[HSE06] MgMn5SSe5 (Cm) (remark: not the ground state): ⟨d⟩ from the Mn site to its 6 NNs = 2.722 Å